Computed values

r2SCAN meta-GGA gives the (100) surface of SmScSi (I4/mmm) (4.2 Å film) a magnetization M of 2.2 μB per atom.

DFT (PBEsol) predicts that the Sc(Pb)^{0} defect in ScPb2BiO6 (scandium lead bismuth oxide) (P2_1/c, No. 14) (40-atom supercell) has an average outward movement of the atoms coordinating the defect site of -0.279 Å and a maximum displacement of a host atom from its unrelaxed position of 0.559 Å.

DFT (PBEsol) predicts that LaRuGe3 (I4mm) has an enthalpy of formation of -0.7 eV/atom.

SevenNet-0 (machine-learned potential) gives MgAcReO6 (magnesium actinium rhenium oxide) (P312, No. 149) an arithmetic mean of the Voigt and Reuss shear moduli of 33.09 GPa, an isotropic Young's modulus in the Voigt–Reuss–Hill (VRH) scheme of 89.34 GPa, a single-crystal elastic constant C11 of 153.1 GPa, a single-crystal elastic constant C12 of 82.88 GPa, a single-crystal elastic constant C13 of 71.86 GPa and a single-crystal elastic constant C33 of 137.2 GPa.

SevenNet-0+D3(BJ) (machine-learned potential) gives the V(Se)^{0} defect (site 3 of 3) in ordered GaSe0.75S0.25 (P-6m2, No. 187) (pure-element reservoirs, 48-atom supercell) a formation energy of 2.2 eV.

HSE06+D3(BJ) gives Ir substituting for Hg in cinnabar-type HgSe (P3221) (1 in 12) (remark: doubtful: it includes the strain energy of another functional's geometry) a substitutional energy of 1.4 eV.

r2SCAN meta-GGA predicts that In3Se2S2(010) (C2/m, No. 12) (5.8 Å thick film) has a surface energy σ of 0.5 J/m².

r2SCAN meta-GGA predicts that a (100)-oriented surface of Ti2VO6 (titanium vanadium oxide) (Pnnm, No. 58) (9.3 Å thick film) has a magnetization M of 0.1 μB per atom.

r2SCAN meta-GGA gives the In(Ca) defect in CaC2N2S2 (P-1, No. 2) (on 1 of 6 sublattice sites) a total spin moment ms of the cell of 1 μB and a maximum spin magnetic moment on a single atom of 0.315 μB.

r2SCAN meta-GGA gives the Ti(Sc) defect (4-fold site) in Sc2ZnO4 (scandium zinc oxide) (R3m, No. 160) (on 1 of 8 sublattice sites) a lattice parameter a of 6.219 Å, a length of lattice vector c of 14.74 Å, an average distance from the dopant site to its 4 nearest neighbors of 1.951 Å and a relative change in volume per atom of -0.800 %.

r2SCAN meta-GGA predicts that the Si(Sn)^{0} defect (next to 1 C) in Sn2Si4C3Ge3 (P1, No. 1) (pure-element reservoirs, 24-atom supercell) has a formation energy of -0.9 eV.

HSE06 hybrid DFT gives a neutral S vacancy (site 4 of 4) in In3Ga3S8 (Imm2) (28-atom cell) (remark: doubtful: the average over energy may be far from the value at the Fermi level itself, and can even change the other way) a N(E) within ~0.4 eV of EF of 0.160 states/eV per atom.